Calculated properties

Task: estimate the HSE06 hybrid DFT result for In(Ti) (site 3 of 3) in lead titanium oxide PbTi3O7 (P2_1/m, no. 11) (1 in every 12 substituted) (remark: doubtful).
Answer: computed maximum gap around the Fermi energy 2.748 eV, net μ_spin per cell 0.500 Bohr magnetons and largest local spin magnetic moment μ_spin 0.053 Bohr magnetons